Sr₂LuSbO₆ (C2/m) by r2SCAN => density 6.86 g cm⁻³, formation energy with respect to competing phases -79 meV/atom, cohesive energy 5.70 eV/atom [measured: Sr2LuSbO6 (cubic, Fm-3m): density 6.9 g/cm³]
Hf₃Ta₂Ir₃ (P4mm) by r2SCAN => density 17.43 g cm⁻³, formation energy with respect to competing phases 133 meV/atom, cohesive energy 7.74 eV/atom, total density of states (TDOS) at EF 0.61 per eV per atom